Calculated properties

Re diffusion along the Σ9 (114)[1-10] symmetric tilt grain boundary in bcc Mo / PBEsol (remark: the same calculation in r2SCAN missed its lab check) / substitutional rhenium energy relative to the most stable rhenium state there 0.00 eV / interstitial or interstitialcy Re defect energy, with the most stable Re state there as zero 1.56 eV